formula & space group & system & method & remark & result \\
\hline
otherwise clean Si(001)-2x1 strained in plane by +1.5% & - & reaction BH2* → BH* + H* (decomposition of an adsorbed fragment; the group's H moves to a surface Si atom that is three or more bonds from its site, and its B atom bonds to a surface Si atom that is two bonds from its site) at the two atoms of one dimer (Si-BH2 and Si-H), surface cell area 2.44 nm² & r²SCAN+rVV10 & not checked against measurements; a bare dimer is flat rather than buckled in some state; on this stretched face a flat dimer may be lower; the surface rearranged as it relaxed & reaction energy for forming the product at the most favourable site found -0.85 eV \\
Ti_3/NH-TiN(111) (full NH layer on the next N sites) & - & lowest-energy motif found, surface reactions not excluded & GGA-PBEsol & the same calculation in r2SCAN+rVV10 missed its lab check; it reacts with the surface, and a lower structure may well be missing; an idealized termination & energy per atom to break the cluster up completely into isolated adatoms on the surface 1.54 eV; formation energy per metal atom (reference: bulk metal) -1.31 eV; average energy per atom needed to remove all atoms of the cluster from the surface to vacuum as free atoms 7.13 eV \\
hydroxylated (101) surface of α-cristobalite SiO2, 4.9 OH nm⁻², all single silanols & - & reaction O-Si(nPr)(OMe)2* + H2O + H2O → O-Si(nPr)(OH)(OMe)* + MeOH + H2O (co-reactant's ligand exchange; following O-H* + Si(nPr)(OMe)3 → O-Si(nPr)(OMe)2* + MeOH; the grafted Si is bonded to one O of the surface), surface cell area 1.63 nm² & ωB97M-V//r²SCAN+rVV10 & r2SCAN+rVV10 missed its lab check on barriers & Ea (relative to the adsorbed state) 1.30 eV; transition-state energy relative to the separated reactants 0.18 eV; reverse barrier from the adsorbed products 1.10 eV; overall energy barrier including desorption (largest rise from any state to a later one) 1.35 eV \\
amorphous InGaZnO4 (cooled at 270 K/ps) & - & O atom (bonded to 1 In, 1 Ga and 2 Zn; 2.98 Å from the defect) at an O vacancy holding two H (charge +2; as one H on metal and a hydroxyl; the missing O was bonded to 2 Ga and 1 Zn; nearest metals Ga at 1.8 Å, Zn at 1.9 Å, Ga at 2.4 Å, In at 2.8 Å and Zn at 3.6 Å) & HSE06 on r²SCAN geometries & such values missed their lab check; a learned potential made the glass; includes a lasting rearrangement of the glass & C_Q (e²qQ/h) of ¹⁷O -3.54 MHz \\
Ga,Sc-codoped polar orthorhombic (Pca2_1) Hf0.5Zr0.5O2 with Ga on 6.25% and Sc on 6.25% of the cation sites and compensating vacancies on 3.12% of the O sites & - & no applied stress, one SQS realization with cell contents Hf14Zr14Ga2Sc2O62 & r²SCAN+rVV10 & a more distorted form of the stress-free polar phase is lower & volume per cation site 33.41 Å3; mean polar displacement of the anions from their fluorite sites 0.245 Å \\
gaseous Pt(CO)3(PH3)⁺ & - & doublet, cation of: tricarbonyl(phosphine)platinum & ωB97X-D3(BJ) & - & maximum Hirshfeld spin population on a single CO ligand 0.15; spin population on the PH3 fragment from Hirshfeld analysis 0.13 \\
gas-phase ion-pair formation e⁻ + InMe(nBu) → InMe⁻ + nBu⁺ (rearranged) + e⁻ & - & - & PBE0-D3(BJ)//ωB97X-D3(BJ) & not checked against measurements & thermochemical onset at 0 K 7.74 eV \\
cobalt & P6_3/mmc, no. 194 & cleavage fracture on a (0001) plane decorated with Fe_Co substitutional defects, 1 Fe per 4 primitive in-plane unit cells (planar density 4.78 × 10¹⁴ cm⁻²), electrically neutral cell, fracture plane between layers initially 1.98 Å apart & RPBE on rescaled PBEsol geometries & not checked against measurements & relaxed W_sep (total for the two surfaces) 3.79 J m-2 \\